PBE+D3(BJ) gives PtS2 (platinum(IV) sulfide) in P-3m1 ([1-100] axis strained by +1.6%, remaining dimensions unchanged) an average nearest-neighbour interatomic distance of 2.396 Å, a minimum distance from Pt to its nearest neighbors of 2.396 Å and a maximum first-shell bond length around platinum of 2.408 Å.

DFT (PBE) gives Y2CoAl8 intermetallic in P4/mmm (in the Y2CoGa8 lattice) an average nearest-neighbour interatomic distance of 2.765 Å and a mean radius of the first coordination shell around the aluminum site of 2.916 Å.

PBE+D3(BJ) predicts that In2O2BrI in P4mm (in the Bi2O2BrI lattice) has an average nearest-neighbour interatomic distance of 2.585 Å and an In-site bond length averaged over the 4 nearest neighbours of 2.218 Å.

DFT (PBE) predicts that Pd8GeSi7 in Pm (on the lattice of Ni8GeSi7) has an average nearest-neighbour interatomic distance of 2.341 Å and a Pd-site bond length averaged over the 10 nearest neighbours of 2.508 Å.

DFT (PBEsol) gives Fe2PtCo in I4/mmm (on the lattice of Fe2PtPd) an average nearest-neighbour interatomic distance of 2.648 Å and a Co-site bond length averaged over the 12 nearest neighbours of 2.659 Å.

DFT (PBE) gives ordered Sn0.6Ge0.2Si0.2 in R3m ((0001)-plane biaxial strain: -3%, cell clamped out of plane) an average nearest-neighbour interatomic distance of 2.590 Å, a minimum distance from Sn to its nearest neighbors of 2.603 Å and a maximum first-shell bond length around tin of 2.847 Å.

rev-vdW-DF2 predicts that Ge2V2Te5 in P-3m1 (in the Ge2Sb2Te5 lattice) has an average nearest-neighbour interatomic distance of 2.883 Å and a V-site bond length averaged over the 6 nearest neighbours of 2.864 Å.

DFT (PBEsol) predicts that ZnCdGa4O8 in F-43m (-4.5% biaxial strain in the (001) plane, other dimensions held) has an average nearest-neighbour interatomic distance of 1.940 Å, a minimum distance from Zn to its nearest neighbors of 1.941 Å and a maximum first-shell bond length around zinc of 1.941 Å.

DFT (PBE) gives calcium lead ruthenium oxide (CaPbRu2O6) in Imm2 (in the SrPbRu2O6 lattice) an average nearest-neighbour interatomic distance of 2.110 Å and a Ca-site bond length averaged over the 5 nearest neighbours of 2.437 Å.

DFT (PBEsol) predicts that MoCo2Al intermetallic in P4/mmm (in the TiCo2Al lattice) has an average nearest-neighbour interatomic distance of 2.495 Å and a Mo-site bond length averaged over the 8 nearest neighbours of 2.495 Å.

DFT (PBEsol) gives NiW intermetallic in Pmm2 ((001)-plane biaxial strain: -1.5%, cell clamped out of plane) an average nearest-neighbour interatomic distance of 2.524 Å, a minimum distance from Ni to its nearest neighbors of 2.479 Å and a maximum first-shell bond length around nickel of 2.999 Å.

DFT (PBE) gives 4H-germanium ((0001)-plane biaxial strain: +2.4%, cell clamped out of plane) an average nearest-neighbour interatomic distance of 2.523 Å, a minimum distance from Ge to its nearest neighbors of 2.509 Å and a maximum first-shell bond length around germanium of 2.542 Å.